DFT results

Calculations on the gas-phase ion-pair formation e⁻ + Ir(C2H4)(CO) → Ir(CO)⁻ + C2H4⁺ + e⁻ with r2SCAN-D4//ωB97X-D3(BJ) (remark: not checked against measurements; includes a large, rough spin-orbit shift) yield a thermodynamic energy threshold E_thr at 0 K of 10.68 eV.
With ωB97M-V/C-PCM//B3LYP-D4 with no outer waters, we obtain for the aqueous equilibrium [Al(H2O)6]³⁺ + C6H8N3O2⁻ ⇌ [Al(C6H8N3O2)(H2O)3]²⁺ + 3 H2O (ligand, in any protonation state: L-histidinate) (remark: the same calculation in ωB97M-V/SMD missed its lab check) a log K for binding at 25 °C of 35.3.
Calculations on the gas-phase reaction GeMe(NH2)3 → GeMe(NH2)2 + NH2 with ωB97M-V//PBE0-D3(BJ) (remark: not checked against measurements) yield a BDE at 298 K of 366.5 kJ/mol, a reaction free energy at 298 K and 1 bar of 314 kJ/mol, a reaction free energy at 500 K and 1 bar of 278 kJ/mol and a reaction free energy at 700 K and 1 bar of 244 kJ/mol.
Calculations on the P_C defect in 4H-silicon carbide (P6₃mc) (4H polytype, quasi-cubic (k) C site, charge +1) with r2SCAN yield an on-site force constant of P along the softest direction of 26.4 eV/Å², a middle eigenvalue of the on-site force-constant matrix of P of 26.4 eV/Å² and an on-site IFC of P (stiffest axis) of 27.1 eV/Å².
With r2SCAN+rVV10, we obtain for Y substituting for Mo in free-standing monolayer 2H-MoSe₂ (remark: not checked against measurements) a formation energy of the neutral defect relative to bulk hcp Y and bulk bcc Mo of 0.11 eV.
Calculations on the aqueous equilibrium [VO2(OH)2]⁻ + C2H4O2 ⇌ [VO2(C2H3O2)(OH)]⁻ + H2O (ligand, in any protonation state: acetate) with r2SCAN-D4/SMD//B3LYP-D4 with 12 explicit outer waters (remark: not checked against measurements, and ωB97M-V/SMD's mean absolute error on binding constants is 1.8 log units) yield a log10(K_eq) at T = 25 °C of -2.6.
With HISS + one-dimensional multiphonon theory with HSE06 coupling, we obtain for Te on O's site in beta-Ga2O3 (C2/m) (on the O site with 3 Ga neighbours at a mean 1.91 Å, net spin 1 μB at charge +1 and 0 μB at charge 0) (remark: one charge is never the lowest (negative U); the host also self-traps holes; from an extrapolated curve; such values missed their lab check badly, and real capture can be far faster) a direct MPE hole capture cross section at room temperature (initial charge 0) of 7.5e-22 cm².
With r2SCAN+rVV10, we obtain for trimethyl(pyrrolidino)silane adsorbed on bare θ-TaN(0001), ending in Ta (coverage 1.12 per nm², reacted: split into SiC6H14N (on Ta), CH2 (on Ta) and H (on Ta), 1 Si-C and 1 C-H bonds opened) (remark: this method missed its lab check; the surface is metastable, as it has a lower form; other products may be lower) a reactive adsorption energy relative to the gas-phase molecule (negative = exothermic) of -4.30 eV.
With harmonic transition-state theory on RPBE//rev-vdW-DF2, we obtain for the bond scission of adsorbed RuO₄ that gives RuO₃* and O* on ruthenium (101̄5) (remark: it probably has a faster way to split) a log10 k_f(200 °C) in s⁻¹ of 12.0, a log10 k_f(300 °C) in s⁻¹ of 12.2, a log10 k_f(400 °C) in s⁻¹ of 12.3, a log10 of the reverse rate constant in s⁻¹ at 300 °C, per site at unit coverages of 2.4 and a log₁₀ of the surface reaction probability per collision from the gas phase at 300 °C of 0.0.
Calculations on an isolated pair of neutral Y and Au atoms (lowest electronic state found, spin-unrestricted) with scalar-relativistic Hartree-Fock (remark: unlike r2SCAN's) yield a 2M_S at R = 0.4 Å of 4, a 2M_S at R = 0.7 Å of 4 and a 2M_S at R = 1.8 Å of 2.
With r2SCAN, we obtain for polar orthorhombic (Pca21) ZrO₂ with Gd on 12.5% of the cation sites and compensating vacancies on 3.12% of the O sites (stress-free, one quasi-random Zr28Gd4O62 cell) (remark: not checked against measurements; a more distorted form of the stress-free polar phase is lower) an average high-frequency dielectric constant ε_∞ of 4.86.
With scalar-relativistic r2SCAN, we obtain for an isolated neutral Al–Cr atom pair (lowest electronic state found, the interaction energy over the bare nuclei's repulsion) (remark: not checked against measurements) a screening function φ(0.15 Å) of 0.358, a screening function φ(0.2 Å) of 0.273, a screening function φ(0.25 Å) of 0.216, a screening function φ(0.3 Å) of 0.176, a screening function φ(0.35 Å) of 0.140 and a screening function φ(0.4 Å) of 0.111.
Calculations on O-deficient site (V_O) with added N close to the a-SiO₂/a-InGaZnO₄ interface (3.3 Å into the amorphous InGaZnO4 from interface 1) with HSE06 (remark: one site in one model; the passivant doesn't stay bonded at the defect; its depth differs with its charge; this method missed its lab check) yield an isotropic HFCC (14N) of the atom with the largest spin population, charge state +4 of 41.0 MHz.
With LDA, we obtain for wurtzite AlN with 16.7% In on the cation sublattice ((0001) film at +1% biaxial strain, one quasi-random Al40In8N48 cell, single domain) (remark: not checked against measurements) a piezoelectric tensor element e33 of 1.64 C/m2, a piezoelectric tensor element e31 of -0.59 C/m2, a piezoelectric tensor element e15 of -0.33 C/m2 and an e31,f of -1.12 C/m2.
With DD-r2SCAN + one-dimensional multiphonon theory with HSE06 coupling, we obtain for Au on Si's site next to C on Si's site in diamond cubic Si (Fd-3m) (net spin 1 μB at charge 0 and 2 μB at charge -1) (remark: the spin is unsure; other routes probably dominate; such values missed their lab check badly, and real capture can be far faster) a direct non-radiative multiphonon capture cross-section for electrons at room temperature, defect initially in charge state 0 of 4.8e-23 cm².
Calculations on a single Ir adatom on Ir(111) under 1.5% of biaxial compression with RPBE (remark: the same calculation in r2SCAN+rVV10 missed its lab check on metal adatoms) yield an atomic adsorption energy with respect to the isolated atom (negative means binding) of -4.601 eV.
With scalar-relativistic LDA, we obtain for an isolated neutral He–Mo atom pair (lowest electronic state found, relative to the separate atoms) (remark: not checked against measurements) a two-body interaction energy at 2.2 Å separation of 0.221 eV, a two-body interaction energy at 2.4 Å separation of 0.120 eV, a two-body interaction energy at 2.6 Å separation of 0.061 eV, a two-body interaction energy at 2.8 Å separation of 0.027 eV and a two-body interaction energy at 3 Å separation of 0.007 eV.
Calculations on NH₂ adsorbed on Al/Ir-terminated IrAl(110) (1.02 nm² cell) with rev-vdW-DF2 (remark: lies above a mixture of thinner and denser layers in rev-vdW-DF2) yield a work function for an areal density of 9.8 adsorbates per nm² of 2.95 eV and a Δq_Bader per adsorbate (mean, negative for electron gain) at 9.8 nm⁻² of -0.64 e.
With r2SCAN, we obtain for Al at the Ru(0001)/β-Si₃N₄(0001) coincidence interface (one solute atom per 1.58 nm², matched at 25:3 surface cells, rotated by 30°, Si3N4 strained by 2.6% and 2.6%) (remark: this method missed its lab check; an idealized interface, with no sites tried inside the Si3N4; may not be fully relaxed; includes a transfer of charge that parted faces wouldn't have) a Rice-Wang change in cleavage work per impurity atom (negative when embrittling), impurity left on the Si₃N₄ side of the cleaved interface of 1.78 eV and a change in work of separation per unit area, solute on the Si₃N₄ fracture surface of 0.18 J/m2.
With LAK on r2SCAN geometries, we obtain for a Ga atom (bonded to 4 O at 1.83 to 1.95 Å) in non-crystalline In–Ga–Zn oxide with [In]:[Ga]:[Zn] = 1:4:1 (defect-free, quenched sample 2) (remark: such values missed their lab check; a learned potential made the glass; the sign means little, as η is near 1) a ⁷¹Ga quadrupole coupling constant (C_Q) of 17.5 MHz.
Calculations on the reaction Ti(CH3CH(CH3)O)2N* → Ti(CH3CH(CH3)O)2* + N* on N/Ti-terminated TiN(100) with RPBE//rev-vdW-DF2 yield a barrier height from the adsorbed reactant to the transition state of 2.80 eV.
With ωB97M-V/SMD//B3LYP-D4, we obtain for the aqueous oxidation of the Si-Si bond of Si(SiH3)(CH3)(OH)-SiH3 (a cluster model of silicon with carbon) by H2O2 (3 further explicit waters, etchant at 1 mol/L, multistep oxidation) (remark: this method missed its lab check) a Gibbs free energy of association of the separated reactants into the reactant complex at 25 °C of 25.2 kJ/mol, a Gibbs free energy of the first transition state (Si-O bond formation and 2 H transfers) relative to the separated reactants at 25 °C of 104.1 kJ/mol, a G(adduct intermediate) − G(separated reactants) at 25 °C of 99.0 kJ/mol, a Gibbs free energy change from the free reactants to the second transition state (Si–O bond forms as the Si–Si and O–O bonds break, with 2 hydrogen transfers) at 25 °C of 119.2 kJ/mol and a ΔG_PC relative to isolated reactants (T = 25 °C) of -514.9 kJ/mol.
With r2SCAN, we obtain for Au (Fm-3m) (in shear on (001) along [110], other stresses relaxed) (remark: this method missed its lab check; in r2SCAN an instability sets in before the peak) a τ_ideal (true shear stress, first peak) of 1.71 GPa and a theoretical shear strength normalised by the shear modulus of 0.072.
Calculations on the F_O defect in HZO (Pc) (polar orthorhombic phase, Hf and Zr in alternate (001) planes, charge 0, spin 1/2, on the O site with 1 Hf and 2 Zr at a mean 2.11 Å, about C1 symmetry, nucleus: O with 2 Hf at 2.13 to 2.18 Å and 2 Zr at 2.14 to 2.18 Å, 2.18 Å from the atom with the most spin) with r2SCAN on HSE06 geometries yield a C_Q(¹⁷O) of -0.84 MHz and a site spin magnetisation (Voronoi-cell integration) of 0.076 electrons.
With DD-PBE0, we obtain for an interstitial O2 molecule in amorphous In-Ga-Zn oxide (In:Ga:Zn = 2:3:1) (at a site beside a void where it rests at charge 0 as a triplet O2 molecule, with O bonded to In at 2.53 Å, and O bonded to no metal) (remark: a learned potential made the glass; not checked against measurements, and a related check on crystals missed; one site in one model) an E_c − ε(0/-2) of 1.21 eV, an E_c − ε(0/-1) of 1.38 eV and an E_c − ε(-1/-2) of 1.03 eV.
Calculations on the aqueous conversion of [Ge(C6H5O7)(OH)2(H2O)]⁻ (octahedral, singlet, ligand bound by 1 alcohol O and 2 carboxyl O, protonated at carboxyl O) to [Ge(C6H6O7)(OH)3]⁻ (trigonal bipyramidal, singlet, ligand bound by 1 alcohol O and 1 carboxyl O, protonated at carboxyl O ×2) (balanced by liquid water; ligand, in any protonation state: citrate) with LC-ωPBE-D3(BJ)/SMD//B3LYP-D4 with no outer waters (remark: not checked against measurements) yield a change in standard Gibbs free energy at 25 °C of 3.5 kJ/mol.
Calculations on bis(acetylacetonato)dioxomolybdenum adsorbed on a full inhibitor layer of acetylacetone (enol) (bound by Hacac + NH2* → C5H7O2* + NH3; 3.4 per nm²), less one molecule per cell, on a-Si₃N₄ with 4.3 NH₂/nm² and 4.3 NH/nm² (1.16 nm² cell) with transition-state theory on rev-vdW-DF2//r2SCAN+rVV10 (remark: not checked against measurements; crowded by its periodic images; one patch of a glass that a learned potential made; the slab has a lower form; with estimated vibrations) yield an Arrhenius activation energy E_a,des for desorption of the intact molecule, T = 250 °C of 0.85 eV, a log10 of the rate constant for non-dissociative desorption in s⁻¹ at 150 °C of 8.4, a log10 of the rate constant for non-dissociative desorption in s⁻¹ at 250 °C of 10.4 and a log10 of the rate constant for non-dissociative desorption in s⁻¹ at 350 °C of 11.7.
With TASK on r2SCAN geometries, we obtain for Te-doped Ge (Fd-3m, 2.0×10²⁰ cm⁻³, 0.463 at.% substitutional Te) (periodic array of neutral dopants, at the undoped r2SCAN lattice, no spin-orbit coupling, conduction band edge taken at L) (remark: not checked against measurements; its carriers are neither clearly free nor bound) a ΔE on doping (lowest sublevel of the split CB edge, majority spin) of -0.264 eV, a spectral weight of the lowest sublevel of the split conduction band edge (majority spin) of 17 %, a doping-induced shift of the second-lowest sublevel of the split conduction band edge (majority spin) of -0.027 eV, a spectral weight of the second-lowest level into which the conduction band edge splits (majority spin) of 74 %, a shift on doping of the third-lowest level into which the conduction band edge splits (majority spin) of 0.330 eV and a spectral weight of the third-lowest level into which the conduction band edge splits (majority spin) of 7 %.
Calculations on C on Si's site next to interstitial Cu in α-quartz SiO2 (P3221) (charge +2, spin 1/2, about C1 symmetry, nucleus: Cu with 3 O at 1.80 to 2.14 Å and 1 Si at 2.61 Å, part of the defect and with the most spin) with HSE06 (remark: transition-metal guests' couplings missed their lab check; much of the isotropic part may be the PAW potential's error; the orbital term is left out, and may be large) yield a ⁶³Cu A-tensor eigenvalue with the smallest absolute value of 83.7 MHz, a middle-magnitude principal ⁶³Cu HFCC of 417 MHz, a principal copper-63 hyperfine component of greatest magnitude of 1059 MHz and a ⁶³Cu Fermi contact term due to core polarisation of -208 MHz.
Calculations on butanal adsorbed on hydroxylated monoclinic ZrO₂ (1̄11) surface with a bridging OH density of 4.5 nm⁻² (1.33 nm² cell) with transition-state theory on optB88-vdW//r2SCAN+rVV10 (remark: not checked against measurements; includes a rearrangement of the surface) yield an Arrhenius activation energy E_a,des for desorption of the intact molecule, T = 250 °C of 1.11 eV, a log10 of the rate constant for non-dissociative desorption in s⁻¹ at 150 °C of 4.7, a log10 of the rate constant for non-dissociative desorption in s⁻¹ at 250 °C of 7.3, a log10 of the rate constant for non-dissociative desorption in s⁻¹ at 350 °C of 9.0 and a log10 of the rate constant for non-dissociative desorption in s⁻¹ at 450 °C of 10.2.
With r2SCAN, we obtain for interstitial Ni in CoSi2 (Fm-3m) a relaxation volume in a 192-site supercell of 4.1 Å3, a separation between the defect atom and its nearest Si neighbour of 2.44 Å and a net atomic charge of the Ni defect atom from Bader analysis of -0.11 e.
Calculations on an O atom (bonded to 3 In and 1 Ga at 1.90 to 2.46 Å) in a-InGaZnO₄ model prepared by cooling at 270 K/ps (defect-free, quenched sample 6) with LAK on r2SCAN geometries (remark: such values missed their lab check; a learned potential made the glass) yield an electric quadrupole coupling constant C_Q of the O-17 nucleus of 2.11 MHz.